First-principles data

## AgLa$_2$C$_3$O$_9$F in P$\bar{6}$m2, hexagonal
PBEsol results
calculated lowest direct band-gap energy E$_{dir}$: 2.825 eV